Calculated properties

With r²SCAN+rVV10, we obtain for SrCaZrPbO6 (R3) (-0.8% uniaxial strain along [1-100]) a volume of 13.9 A^3/atom. With HSE12s, we obtain for ordered Sr0.75Ca0.25Br2 (I4/mmm, #139) a volume of 32.9 A^3/atom.